First-principles data

α-Ti in P63/mmc, +1% uniaxial deformation along [11-20], cell otherwise fixed by MACE-MPA-0 (machine-learned potential) -> lowest q = 0 optical phonon frequency ν_opt (minus sign if imaginary) 108.7 cm-1
ScInS2 in P63/mmc, -4.5% biaxial strain in the (0001) plane by HSE06 -> lowest q = 0 optical phonon frequency ν_opt (minus sign if imaginary) 30.33 cm-1
ordered Cd0.5Hg0.5S in R3m, at 3 GPa by PBEsol -> lowest q = 0 optical phonon frequency ν_opt (minus sign if imaginary) 18.39 cm-1
Ge3Pb in R3m, lattice fixed to that of SnGe3 by PET-MAD-S 1.6 (machine-learned potential) -> lowest q = 0 optical phonon frequency ν_opt (minus sign if imaginary) 22.81 cm-1
HfS4Sn in P3m1, +4.5% uniaxial deformation along [1-100] by rev-vdW-DF2 -> lowest q = 0 optical phonon frequency ν_opt (minus sign if imaginary) 18.37 cm-1
ordered In0.2Al0.8Sb in Imm2, +3% (001) biaxial strain, out-of-plane dimension fixed by PBEsol -> lowest q = 0 optical phonon frequency ν_opt (minus sign if imaginary) 44.56 cm-1
ordered Cd0.25Zn0.75Se0.25Te0.75 in Amm2, -0.5% biaxial strain parallel to (010) by PBEsol -> lowest q = 0 optical phonon frequency ν_opt (minus sign if imaginary) 37.39 cm-1
V2Au in C2/m by PBEsol -> lowest q = 0 optical phonon frequency ν_opt (minus sign if imaginary) 97.09 cm-1